{"compound": "Ba3GaN3 (0001)", "space_group": "P6_3/m", "system": "t_film = 14.2 Å", "method": "LAK", "ionization potential [eV]": 2.96}
{"compound": "CoCuSbAs", "space_group": "P3m1", "system": "(11-20) surface, 7.6 Å film", "method": "PBEsol", "work function [eV]": 4.69}
{"compound": "MnFeSSe", "space_group": "Pmm2", "system": "two-dimensional crystal, N = 2 layers", "method": "rVV10", "remark": "doubtful: the run may have ended in a false, metastable or unconverged electronic or spin state", "cleavage energy [J/m²]": 1.26}
{"compound": "YPtGa3", "space_group": "I-4m2", "system": "neutral Pt on the Ga site (5-fold site), pure-element reservoirs, 25-atom supercell", "method": "r2SCAN", "defect formation energy [eV]": -0.45}